| formula | space group | theory | remark | photon energy at which the direct absorption coefficient reaches 1 μm⁻¹ [eV] | calculated absorption onset relative to the band gap [eV] | photon energy at which the direct absorption coefficient reaches 10 μm⁻¹ [eV] | optical absorption coefficient for vertical transitions at a wavelength of 589 nm [per μm] | η_max of an ideal 0.5 μm thick solar cell (direct transitions only) [%] |
|---|---|---|---|---|---|---|---|---|
| ordered Rb0.5K0.5PbF3 | Amm2, orthorhombic | r²SCAN shifted to the HSE06 gap | - | 5.17 | 0.61 | 5.48 | 0.00 | 0.0 |
| CuSiF6·4H2O | P2_1/c, monoclinic | r²SCAN+rVV10 shifted to the HSE06 gap | - | 6.23 | 1.12 | 7.29 | 0.00 | 0.0 |
| zero-dimensional perovskite Cs4PbBr6 | - | r²SCAN+rVV10 shifted to the HSE06 gap | - | 4.78 | 0.06 | 4.92 | 0.00 | 0.0 |
| rubidium dysprosium bismuth telluride (Rb3Dy2BiTe6) | C2/m, monoclinic | r²SCAN+rVV10 shifted to the HSE06 gap | 4f levels left out | 2.95 | 0.28 | 2.95 | 0.00 | 4.6 |
| Rb4U5O16Cl2 | P2_1/c, monoclinic | r²SCAN shifted to the HSE06 gap | - | 4.00 | 0.54 | 4.32 | 0.00 | 0.1 |
| Cs2RbH3 | P-3m1 | r²SCAN+rVV10 shifted to the HSE06 gap | - | 3.36 | 0.02 | 3.89 | 0.00 | 1.9 |
| Cs2BaSrBr6 | P21/c | r²SCAN+rVV10 shifted to the HSE06 gap | - | 5.91 | 0.05 | 6.52 | 0.00 | 0.0 |
| Pt(IO3)4 | P-1, triclinic | r²SCAN+rVV10 shifted to the HSE06 gap | - | 3.56 | 0.20 | 4.09 | 0.00 | 1.0 |
| La2SF4 | R-3m, rhombohedral | r²SCAN shifted to the HSE06 gap | - | 4.86 | 0.01 | 5.10 | 0.00 | 0.0 |
| ordered NaInSe0.5S1.5 | C2, monoclinic | r²SCAN+rVV10 shifted to the HSE06 gap | - | 2.92 | 0.09 | 3.83 | 0.00 | 5.3 |
| C10H10Br2Cl4CoN2 | P-1 | r²SCAN+rVV10 shifted to the HSE06 gap | - | 3.75 | 0.37 | 5.32 | 0.00 | 0.7 |
| potassium copper hydride (K3CuH4) | Pmmn, orthorhombic | r²SCAN shifted to the HSE06 gap | - | 3.51 | 0.08 | 3.93 | 0.00 | 1.2 |
| lithium silver lead bromide (LiAgPb2Br6) | R3, rhombohedral | r²SCAN+rVV10 shifted to the HSE06 gap | - | 4.09 | 0.03 | 4.19 | 0.00 | 0.0 |
| K5SbO4Br2 | Amm2, orthorhombic | r²SCAN+rVV10 shifted to the HSE06 gap | - | 4.27 | 0.63 | 5.15 | 0.00 | 0.1 |
| Gd2(SO4)3 | R-3c, rhombohedral | r²SCAN shifted to the HSE06 gap | - | 7.69 | 0.07 | 7.79 | 0.00 | 0.0 |
| barium yttrium palladium oxide (BaY2PdO5) | P4/mbm, tetragonal | r²SCAN shifted to the HSE06 gap | - | 4.10 | 0.20 | 5.01 | 0.00 | 0.0 |